Simulation summary

| Crystal | Symmetry | System | experimental value | Method | Remark | Magnetic moment [μB/atom] |
|---|---|---|---|---|---|---|
| AgCoEr | Imma, orthorhombic | lattice parameters set to ErCoZn values | - | PBEsol | - | 1.04 |
| MnSr2O3 | Immm, orthorhombic | uniaxial [010] strain of -0.5% | - | PBEsol | - | 0.53 |
| CuCo3Ti4 | Pmmm, orthorhombic | - | - | MVS | - | 0.21 |
| PtPdEu2Ge6 | Amm2, orthorhombic | - | - | AM05+U+SOC | - | 1.39 |
| Ce3Na2RbS6 | C2/m, monoclinic | - | - | HSE06 | - | 0.25 |
| CrMoSi4C6 | P3m1 | - | - | TPSS | - | 0.17 |
| PtMnBr6 | R-3, rhombohedral | - | - | r²SCAN | - | 0.00 |
| InScGd2O | P4/mmm, tetragonal | - | - | PBEsol+SOC | not the ground state | 2.82 |
| GaNi2Ag | P4/mmm, tetragonal | lattice parameters set to PdNi2Ga values | - | LAK | - | 0.00 |
| InCo3N | Pm-3m, cubic | - | - | r²SCAN | - | 0.66 |
| SrRuO3 | I4/mcm | -0.5% biaxial strain in the (110) plane | unstrained SrRuO3 (orthorhombic perovskite, Pnma): saturation moment per atom 0.28 μB | PBEsol | - | 0.32 |
| Pb3V2NbMg6 | C2/m, monoclinic | - | - | optB86b-vdW | - | 0.36 |
| CdI2-type VI2 | - | uniaxial [1-100] strain of -3% | - | r2SCAN+D3(BJ) | - | 1.00 |
| PrRhSi | P4/nmm | - | - | LDA+SOC | 4f moments left out | 0.00 |
| GaMn | P213, cubic | - | - | MS1 | - | 1.58 |
| Au4MnHf | C2/m, monoclinic | shear strain of +4.5% between the [010] and [100] directions | - | r2SCAN+rVV10 | - | 0.73 |